{"compound": "Mo", "space_group": "Im-3m", "system": "Mo-site Au at an edge dislocation with b ∥ ⟨100⟩, Burgers vector ⟨100⟩, line along ⟨011⟩, glide plane (011), one defect per 8.9 Å of line", "method": "PBEsol", "shortest interatomic distance to Au at the core [Å]": 2.85, "Löwdin atomic charge of Au at the dislocation core [e]": 0.51, "distance from the dislocation core center to the most stable site [Å]": 3.1, "excess Voronoi volume of the lowest-energy site, evaluated in the undecorated dislocation core [%]": 18.1}